r2SCAN+rVV10 run on BaCaCdSb2 in Cmc21 finished: net magnetic moment μ = 0.00 μB per atom